Task: estimate the DD-r2SCANH result for Y2S2Te (Immm).
Answer: calculated smallest direct gap 3.371 eV

Task: estimate the TM result for the strontium tantalum vanadium oxide Sr3TaVO8 (R3m, no. 160).
Answer: volume 14.8 Å³ per atom

Task: estimate the HSE06 result for TiRh4Zn2Mg (P4/mmm) (remark: doubtful: it includes the strain energy of another functional's geometry).
Answer: formation energy -0.82 eV per atom

Task: estimate the PBEsol result for the gallium aluminum phosphide GaAlP2 (P-4m2, no. 115) ((001) biaxial strain, ε = +1%) (remark: without LO-TO splitting).
Answer: highest zone-center phonon frequency 430 cm⁻¹

Q: What does PBEsol+SOC give for Y6SnGeC2 (Fm-3m, no. 225)?
A: The density of states within about 0.4 eV of the Fermi level is 0.429 states/eV per atom.

Q: What does SCAN+rVV10 give for the barium nickel copper silicide BaNiCuSi (P-6m2, no. 187) (remark: doubtful: it includes the strain energy of another functional's geometry)?
A: The formation energy is -0.35 eV per atom.

Q: What does r2SCAN+rVV10 give for TiZrSSe3 (P3m1, no. 156) (remark: doubtful: the gap is so narrow that the bands may be crossed or inverted)?
A: The calculated smallest direct gap is 0.343 eV.

Q: What does LDA give for tetragonal zircon BiVO4 (I41/amd) (+1.6% biaxial strain in the (001) plane)?
A: The energy relative to the unstrained cell is 4.238 meV/atom and the mean in-plane stress, positive in tension is 2.902 GPa.